crystal & system & functional & remark & result \\
\hline
a-SiO$_{2}$ (4.1 OH/nm²) & reaction CF3COOH → O2CCF3* + H* (opening one of the surface's Si-O bonds), 1.45 nm² cell & HSE06-D3(BJ)//r2SCAN+rVV10 & r2SCAN+rVV10 missed its lab check on barriers; a lower path may exist; one patch of a glass that a learned potential made; the slab has a lower form & activation energy E$_{a}$ referenced to the adsorbed state 1.54 eV; ΔE$_{TS}$ (vs. separated reactants) 0.57 eV \\
Si(110) with all other surface sites terminated by H & reaction BH2* + H* → BH* + H2(g) (elimination from an adsorbed fragment; the group's H leaves with the other site's H, and its B atom bonds to that site) at two bonded surface atoms (Si-BH2 and Si-H), 1.25 nm² cell & RPBE//r2SCAN+rVV10 & not checked against measurements; an unconfirmed saddle & reaction barrier 1.86 eV; reverse activation energy relative to the adsorbed products 0.24 eV \\